bare Si(001)-2×1, band of the antisymmetric deformation of SnH3 bonded to Si (2 modes per cell) at the reacting site after the step SnH4(g) → SnH3* + H* (at the two atoms of one dimer (bare Si and bare Si)), cell covering 2.4 square nanometres by PBEsol (remark: not checked against measurements; the product may have lower forms; rough, from few k-points) -> IR band intensity per simulation cell (sum over both field directions parallel to the surface) 120 km/mol